Crystal & Space group & Case & Theory & Result \\
\hline
orthorhombic intermetallic La$_{4}$Ir & Pbcm, #57 & NM calculation & r2SCAN & ρ$_{calc}$ 7.43 g/cm³; cohesive energy (E$_{coh}$) 4.96 eV/atom; DOS at E$_{F}$ 1.319 per eV per atom \\
rhombohedral PbInO$_{2}$ (lead indium oxide) & R$\bar{3}$m, #166 & - & r2SCAN & ρ$_{calc}$ 8.84 g/cm³; energy relative to competing phases 77 meV atom⁻¹; cohesive energy (E$_{coh}$) 4.12 eV/atom; DOS at E$_{F}$ 0.10 per eV per atom \\
orthorhombic AgCdGaTe$_{3}$ (silver cadmium gallium telluride) & C222$_{1}$, #20 & - & r²SCAN+rVV10 & ρ$_{calc}$ 5.90 g/cm³; energy relative to competing phases 8 meV atom⁻¹; cohesive energy (E$_{coh}$) 2.87 eV/atom \\
monoclinic Ca$_{2}$Pt$_{2}$Si (calcium platinum silicide) & C2/c, #15 & - & r2SCAN & ρ$_{calc}$ 8.01 g/cm³; energy relative to competing phases -16 meV atom⁻¹; cohesive energy (E$_{coh}$) 5.12 eV/atom; DOS at E$_{F}$ 0.42 per eV per atom \\
monoclinic VGa$_{15}$Bi$_{8}$P$_{8}$ (vanadium gallium bismuth phosphide) & C2, #5 & - & r²SCAN+rVV10 & ρ$_{calc}$ 6.25 g/cm³; energy relative to competing phases 119 meV atom⁻¹; cohesive energy (E$_{coh}$) 3.27 eV/atom \\
MgZn15Si8O40 & P1 & - & r2SCAN & ρ$_{calc}$ 3.57 g/cm³; energy relative to competing phases 117 meV atom⁻¹; cohesive energy (E$_{coh}$) 4.64 eV/atom \\
trigonal NiVTe$_{2}$ (nickel vanadium telluride) & P$\bar{3}$m1, #164 & - & r²SCAN+rVV10 & ρ$_{calc}$ 7.24 g/cm³; energy relative to competing phases 106 meV atom⁻¹; cohesive energy (E$_{coh}$) 4.00 eV/atom; DOS at E$_{F}$ 0.29 per eV per atom \\
Y8Ni8CuBi7 & F-43m & - & r2SCAN & ρ$_{calc}$ 8.48 g/cm³; energy relative to competing phases 106 meV atom⁻¹; cohesive energy (E$_{coh}$) 4.38 eV/atom; DOS at E$_{F}$ 0.18 per eV per atom \\
hexagonal V$_{36}$CrRh$_{17}$C$_{18}$ (vanadium chromium rhodium carbide) & P$\bar{6}$m2, #187 & - & PBEsol & ρ$_{calc}$ 7.98 g/cm³; energy relative to competing phases 12 meV atom⁻¹; DOS at E$_{F}$ 0.83 per eV per atom \\
monoclinic La$_{8}$Zn$_{7}$GeC$_{8}$ & Cm, #8 & - & r2SCAN & ρ$_{calc}$ 5.94 g/cm³; energy relative to competing phases 19 meV atom⁻¹; cohesive energy (E$_{coh}$) 4.83 eV/atom; DOS at E$_{F}$ 0.57 per eV per atom \\
orthorhombic TiV$_{2}$O$_{4}$ (titanium vanadium oxide) & Cmmm, #65 & - & r²SCAN+rVV10 & ρ$_{calc}$ 4.82 g/cm³; energy relative to competing phases 62 meV atom⁻¹; cohesive energy (E$_{coh}$) 6.51 eV/atom \\
cubic Ca$_{26}$HgO$_{27}$ (calcium mercury oxide) & Fm$\bar{3}$m, #225 & - & r²SCAN0 & ρ$_{calc}$ 3.77 g/cm³; energy relative to competing phases 11 meV atom⁻¹ \\